crystal  case  functional  transition-state interatomic distance of the As–Si bond made in the reaction [Å]  transition-state interatomic distance of the H–Si bond made in the reaction [Å]  transition-state interatomic distance of the As–H bond broken in the reaction [Å]  ν_i(TS), lower bound [cm⁻¹]
Si(110) surface with all other surface sites capped by H  reaction AsH2C(CH3)3(g) → AsHC(CH3)3* + H* (dissociative adsorption) at two bonded surface atoms (bare Si and bare Si), 1.25 nm² cell  r2SCAN+rVV10  2.42  2.07  1.66  696